crystal; symmetry; case; method; remark; result
AlAs (F-43m) with O on 3.12% of the As sites (6.8×10²⁰ cm⁻³); -; periodic array of neutral dopants, at the undoped r2SCAN lattice, site symmetry 3m, no spin-orbit coupling; TASK on r²SCAN geometries; not checked against measurements; "O contribution to the conduction band minimum 0.7 %; minority-minus-majority spin splitting of the conduction band minimum (CBM) 0.068 eV"
SiH-CH2 at a corner of Si4(CH2)6 (other corners bearing H, cluster model of SiC) + HF2⁻ in water, Si-C bond cleavage; -; direct mechanism with no adduct intermediate, 3 additional explicit waters, etchant concentration 1 mol/L; LC-ωPBE-D3(BJ)/SMD//B3LYP-D4; this method missed its lab check; "Gibbs energy of activation at 25 °C taken as the largest increase from the reactants or any preceding minimum 175.5 kJ/mol; base-10 logarithm of the per-bond Eyring rate in s⁻¹ at 25 °C and an etchant concentration of 1 mol L⁻¹ -17.9"
hafnon (HfSiO4); -; substitutional Cu impurity at the Hf site (Cu_Hf), charge +1, spin 2, about C1 symmetry, nucleus: Hf with 8 O at 2.07 to 2.28 Å, 3.88 Å from the atom with the most spin; HSE; a lower, rearranged state exists; "site spin magnetisation (Voronoi-cell integration) -0.011 electrons; local s-channel spin population (PAW-sphere projection) -0.001 electrons; spin-up minus spin-down p occupation in the atom's PAW sphere -0.001 electrons; integrated d spin density inside the atomic PAW sphere -0.010 electrons"
RuTi; Pm-3m; Re diffusion via vacancies, substitutional on the Ru site, paired with V_Ru; PBEsol on r²SCAN geometries; not checked against measurements; solute–vacancy binding energy (positive = attractive) 0.00 eV
H-occupied O vacancy in amorphous In-Si oxide with In:Si = 5:1; -; -; DD-PBE0; "a learned potential made the glass; not checked against measurements; in r2SCAN it would probably ionise first at some sites"; "SD over sites of the lowest one-hop barrier from H on a metal to a hydroxyl, charge state +1 0.51 eV; standard deviation over sites of the lowest single-hop migration barrier for H moving between metal atoms, charge state +1 0.53 eV"
bare Co(0001); -; "surface Co atom (bonded to 9 Co, and to W of the adsorbate; level with the adsorbate-free surface's top heavy atom; one of 2 alike) beside the adsorbed product of the step W(CO)5* → W(CO)4* + CO* (earlier: W(CO)6 dissociates at its bond to CO), coverage 1.19 per nm²"; r²SCAN ΔSCF on r²SCAN+rVV10 geometries; "its lab check passed, but had no case like this; its calibration, in a metal, may not carry over; the product may have lower forms; about the mean of a spin-split line"; Co 2p3/2 core-level binding energy relative to EF (calibrated against one experimental peak) 778.46 eV
MgO; Fm-3m; Cd on Mg's site next to a vacancy of Mg, in the lowest form on its migration path; HSE; not checked against measurements; "lowest principal value of the force dipole tensor at defect charge q = -2, Fermi level at the top of the valence band (positive when it dilates the crystal) 12.2 eV; intermediate principal component of the defect elastic dipole in charge state -2, Fermi energy at the valence-band maximum, positive for a defect that expands the host 13.9 eV; highest principal component of the elastic dipole tensor, P_max (charge state -2, Fermi level at the valence band maximum, positive for expansion of the host) 15.4 eV"
SiO2 on Si0.75Ge0.25(110) strained to Si; -; "Si dangling bond (backed by three O) with added Cl (charge 0; 4.6 Å into the amorphous SiO2 from the interface; nearest its centre are Cl at 1.0 Å, Si at 1.0 Å and O at 2.1 Å) in a stack"; PBEsol on HSE06 geometries; "atoms' shifts narrowly missed their lab check; one small model of the interface"; "initial-state shift in the 1s binding energy of one oxygen atom caused by the defect centered 3.9 Å away -0.02 eV; initial-state shift in the 2p binding energy of one silicon atom caused by the defect centered 4.0 Å away 0.01 eV; initial-state shift in the 1s binding energy of one oxygen atom caused by the defect centered 4.1 Å away -0.02 eV; initial-state shift in the 1s binding energy of one oxygen atom caused by the defect centered 4.2 Å away 0.02 eV; initial-state shift in the 1s binding energy of one oxygen atom caused by the defect centered 4.4 Å away 0.03 eV; initial-state shift in the 2p binding energy of one silicon atom caused by the defect centered 4.7 Å away -0.07 eV"
gaseous [AlH3]2; -; name: aluminium trihydride dimer; binary-encounter-Bethe (BEB) theory on G0W0 levels//ωB97X-D3(BJ); not checked against measurements; "electron-impact total ionization cross section (TICS) at 100 eV 7.88 Å²; electron-impact total ionization cross section (TICS) at 200 eV 5.68 Å²; electron-impact total ionization cross section (TICS) at 500 eV 3.09 Å²; electron-impact total ionization cross section (TICS) at 1000 eV 1.81 Å²"
aqueous cleavage of the Si-H bond of Si(OSiH3)(SiH3)2-H (a cluster model of silicon's native oxide) by HF with H3O⁺; -; microsolvated by 3 additional H2O, c(preassociated etchant) = 1 mol/L, associative path; B3LYP-D4/C-PCM; this method missed its lab check; free energy rise between the two structures that determine the ωB97M-V barrier (25 °C) 94.0 kJ/mol
hydroxylated α-Al2O3(0001), with 15.3 bridging OH per nm²; -; B atom (bonded to 3 O of the surface) of the adsorbed product of the step O-H* + (O)2BCl* → (O)3B* + HCl (earlier: BCl3 binds at O-H and loses Cl as HCl, then the grafted group loses Cl as HCl to another O-H), coverage 0.73 per nm²; r²SCAN+rVV10; the product may have lower forms; "minimum B–O bond distance to the substrate 1.39 Å; maximum B–O bond distance to the substrate 1.40 Å; vertical distance above the highest heavy atom of the adsorbate-free surface -0.1 Å"
perovskite (BaTiO3)_8 cell with Mg occupying 1 and W occupying 1 of the Ti positions; -; minimum-energy configuration among those sampled, fully optimized, Cm symmetry, a ≤ b ≤ c in pseudocubic notation; r²SCAN+rVV10; "this method missed its lab check; the cell is polar, so this may be a frozen ferroelectric's response"; "soft-mode frequency (E ∥ a) 87 cm^-1; polar soft-mode frequency ωSM along b 87 cm^-1; frequency of the soft mode polarized along c 143 cm^-1; proportion of the ionic dielectric response along a arising from the soft phonon 0.23; soft-mode dielectric strength normalised to the sum over all polar phonons (E ∥ b) 0.23; Δε_soft/ε_ion along c 0.16"